[RPBE//rev-vdW-DF2] adsorbed NH2 on β-phase Mo2N(001) with a mixed Mo–N termination (remark: the same calculation in rev-vdW-DF2 missed its lab check): ΔE_f [NH3(g)/H2(g) reference] = -0.49 eV
[PBEsol on HSE06 geometries] α-quartz SiO2, Ag at an interstitial site, charge 0, spin 1/2, about C2 symmetry, nucleus: O with 2 Si at 1.62 to 1.63 Å, 2.96 Å from the atom with the most spin, mean of 2 alike (remark: this charge is never the stable one): ¹⁷O Fermi contact term = -16.7 MHz, ¹⁷O anisotropic hfi parameter (A∥ − a)/2 = -0.90 MHz, nuclear quadrupole coupling constant of ¹⁷O = -5.05 MHz, spin-up minus spin-down electron count in the atom's Voronoi cell = 0.014 electrons
[r2SCAN+rVV10] amorphous SiBCN containing 8 atomic percent hydrogen (modeled as Si28B24N54C8H10), reaction Si-C + HBr → Si-Br + H-C of one molecule with one Si-C bond, at one 1.93 Å bond picked for a low transition state, with the attacked Si bonded to 3 N and 1 C, and the leaving C to 2 B and 2 Si at angles of 95°, 112° and 129° to the bond, before the molecule comes (remark: the glass is a bond-switching model): net atomic charge on the attacked Si (Bader) = 2.89 e, atoms-in-molecules (AIM) net charge of the leaving carbon = -2.44 e
[rev-vdW-DF2] dissociation of adsorbed CH3C(CH3)O into adsorbed CH3C(CH2)O and H on the N/Ti-terminated TiN(100) surface: C–H distance in the transition state, breaking bond = 1.45 Å, abs(ν_imag) at the TS, rigid slab = 1259 cm-1, net adsorbate charge at the transition state from Bader analysis = -0.24 e, zero-point energy contribution to the forward activation barrier = -0.12 eV
[PBE0-D3(BJ)//ωB97X-D3(BJ)] gas-phase ion-pair formation e⁻ + Ti(vinyl)Cl3 → TiCl3⁻ + C2H3⁺ + e⁻ (remark: not checked against measurements): thermodynamic threshold energy at 0 K = 9.14 eV
[LDA on r2SCAN+rVV10 geometries] unsupported (0001) nanosheet of 6 cation layers taken from the wurtzite polymorph of ZnO (P6_3mc), cell: 2×2, cell area: 36 Å², adsorbates per cell: 2 × (Cl⁻ on positive face + H⁺ on negative face) (remark: not checked against measurements; sensitive to the arrangement of H): vacuum level difference between the polar faces (positive minus negative) = 2.33 eV
[HSE06 on r2SCAN geometries] amorphous InGaZnO4, Zn atom (neighbours O at 1.91, 2.03, 2.03 and 2.10 Å; H at 1.78 Å; nearest metal Zn at 2.93 Å; 1.78 Å from the defect) at interstitial H (charge 0; as H on metal; nearest metals Zn at 1.8 Å, Zn at 2.7 Å, Ga at 3.0 Å, Ga at 3.3 Å and Ga at 3.3 Å) (remark: a learned potential made the glass; this form is never the stable one in HSE06): s-channel spin population in the atom's projector augmented-wave sphere = -0.004 electrons, l = 1 projected spin population in the atom's PAW augmentation sphere = 0.015 electrons, d contribution to the atomic spin moment inside the PAW sphere = 0.057 electrons
[scalar-relativistic ωB97M-V] free pair of neutral silicon and iridium atoms, lowest electronic state found, relative to the separated-atom limit (remark: not checked against measurements; lacks spin-orbit coupling, which matters here): potential energy of interaction with the atoms 0.9 Å apart = 189.2 eV, potential energy of interaction with the atoms 1 Å apart = 117.1 eV, potential energy of interaction with the atoms 1.1 Å apart = 71.45 eV, potential energy of interaction with the atoms 1.2 Å apart = 43.11 eV, potential energy of interaction with the atoms 1.3 Å apart = 25.25 eV, potential energy of interaction with the atoms 1.4 Å apart = 13.77 eV
[r2SCAN with half a core hole] amorphous InGaZnO_x (In/Ga/Zn molar ratio 5/1/6), O atom (neighbours Zn at 1.91 Å (which has 4 O), Zn at 1.91 Å (4 O), In at 2.04 Å (5 O)), melt-quench model no. 3, without defects, 1 eV smearing, energy calibration from the experimental ZnO peak position (remark: such values missed their lab check; a learned potential made the glass): O K-edge XANES onset energy at σ = 0.25 Mb = 531.42 eV, normalized first moment of the O K-edge XAS spectrum over 528–548 eV = 538.60 eV, energy of the 1st of 2 peaks in the oxygen K-edge X-ray absorption spectrum = 534.8 eV, O K-edge XAS peak position (peak 2 of 2) = 544.2 eV
[rev-vdW-DF2] sublimation Zn2(S2CNEt2)2(Et)2(s) → Zn2(S2CNEt2)2(Et)2(g), crystal of discrete molecules packed in P21/c, 2 f.u. in the primitive cell (remark: this method missed its lab check on differences between like compounds): ZPE(gas) − ZPE(crystal) = -1.9 kJ mol⁻¹
[PBEsol] polar orthorhombic (Pca21) Hf0.5Zr0.5O2, (011) film at +3% biaxial strain, one quasi-random Hf16Zr16O64 cell, single domain, axis 1 the long one and 3 along the polarization as counted from fluorite (remark: not checked against measurements): elastic stiffness coefficient c11 (Voigt notation) = 192 GPa, elastic stiffness coefficient c22 (Voigt notation) = 333 GPa, elastic stiffness coefficient c33 (Voigt notation) = 336 GPa, elastic stiffness coefficient c23 (Voigt notation) = 98 GPa, elastic stiffness coefficient c13 (Voigt notation) = 40 GPa, elastic stiffness coefficient c12 (Voigt notation) = 67 GPa
[r2SCAN] ZnTe (F-43m), slip by 1/2[1-10] on (111), in the shuffle set, with 2×10²⁰ free electrons per cm³: Burgers vector magnitude of the slip = 4.324 Å
[r2SCAN+rVV10] Co/Ag(111) (single adatom): shortest interatomic distance to Ag at the top of the lowest hopping barrier = 2.50 Å, saddle-point height over the outermost atom of the clean surface, lowest-energy hopping path = 1.85 Å, net atomic charge from Bader analysis at the saddle of the easiest hop = 0.21 e, magnitude of the adatom's Hirshfeld magnetic moment (spin only) at the easiest hop's transition state = 2.16 μ_B
[r2SCAN+rVV10] native copper oxide modeled as Cu2O(100) with 5.6 bridging OH nm⁻², reaction O-H* + HfCl4 → O-HfCl3* + HCl at a full inhibitor layer of acetylacetone (enol) (bound by Hacac + OH* → C5H7O2* + H2O; 2.8 per nm²), A = 1.43 nm² per cell: reacting H···Cl separation at the transition state = 1.34 Å, reacting Hf···O separation at the transition state = 1.99 Å, reacting O···H separation at the transition state = 1.82 Å, reacting Hf···Cl separation at the transition state = 2.69 Å
[PBE0-D3(BJ)//ωB97X-D3(BJ) (ωB97X-V for some structures)] reactant complex of the gas-phase protolysis Ni(acac)2 + CH3OH → Ni(CH3O)(acac) + Hacac, triplet; Hacac: acetylacetone (enol), acac: acetylacetonate (remark: not checked against measurements; a ground state's spin is unsure): H_rel (298 K, separated reactants as zero) = -52.7 kJ mol⁻¹
[r2SCAN+rVV10] WF6 on a free-standing WSe2 monolayer, molecularly adsorbed at 0.66 per nm² (remark: not checked against measurements; the gap nearly closes, so it's sensitive to the cell and method): adsorption energy (negative if bound) = -0.30 eV